Formula; System; Theory; Remark; Net s spin on the atom (in its PAW sphere) [electrons]; Net p spin on the atom (in its PAW sphere) [electrons]; Net d spin on the atom (in its PAW sphere) [electrons]
low-density amorphous InGaZnO4 (4.75 g/cm³); "In atom (neighbours O at 2.06, 2.12, 2.14 and 2.16 Å; nearest metal Zn at 2.89 Å; 1.74 Å from the defect) with the most spin in its sphere at an O vacancy (charge +1; the missing O was bonded to 1 In, 1 Ga and 1 Zn; nearest metals In at 1.7 Å, Zn at 1.9 Å, Ga at 2.7 Å, Zn at 2.9 Å and Zn at 3.6 Å)"; r²SCAN; "a learned potential made the glass; this form is never the stable one in HSE06"; 0.070; 0.067; 0.015